Computed values

## InAlSbAs in Pmm2
LDA+SOC results
remark: doubtful: the gap is so narrow that the bands may be crossed or inverted
computed VBM–CBM gap: 0.02 eV

## Cd9Li in Pmmm
PBEsol results
volume per atom: 20.3 Å³/atom

## Rb2AgCrI6 in P-3m1
PBEsol results
net spin moment: 0.30 Bohr magnetons per atom

## Ba2Lu2O5 in C2/m
r²SCAN results
threshold energy for strong absorption (10 per micrometer): 4.708 eV
R at 589 nm: 11.51 %
refractive index n (λ = 589 nm): 2.027
imaginary part of the refractive index at 589 nm: 0.000
refractive index n (λ = 193 nm): 2.470
imaginary part of the refractive index at 193 nm: 0.848

## YPdAl5 in P4/mmm
r²SCAN results
compression modulus: 96 GPa

## CS2 in Pbcn, at 6 GPa
rVV10 results
computed VBM–CBM gap: 1.57 eV

## Ta16AlGa in C2/m, P = 2.5 GPa
r²SCAN results
distance from Al to its farthest first-shell neighbor: 3.400 Å
volume change: -1.244 %

## CsNa4Cl5 in Immm
r²SCAN results
formation enthalpy: -2.04 eV per atom

## SnSi2O6 in C222
rigid-ion Morse (force field) results
volume per atom: 16.8 Å³/atom

## Fe2Co2Cu5Au3 in Cm, -0.5% biaxial strain in the (001) plane
HSE06 results
computed VBM–CBM gap: 0.00 eV

## Na2GeI4 in I4/mmm
evGW0@r²SCAN results
computed smallest direct gap: 1.453 eV

## WSn3S4Se4 in Pm
rev-vdW-DF2 results
density of states within about 0.4 eV of the Fermi energy: 0.245 states/eV per atom

## Sc3BiN in Pm-3m
HSE06 results
isotropic Poisson ratio (VRH): 0.288
polycrystalline longitudinal sound velocity: 5.220 km s⁻¹
aggregate shear-wave velocity VS: 2.850 km s⁻¹
θD^el: 361.3 K

## C10H8ClP3 in P-1
rVV10 results
remark: without LO-TO splitting
ω_max(Γ): 3133 cm^-1

## Mg2SiS4 in P-3m1
HSE06 results
computed smallest direct gap: 3.369 eV
median energy of optical transitions: 8.308 eV

## NiAg2Mn2O6 in R3
HSE06 results
net spin moment: 0.18 Bohr magnetons per atom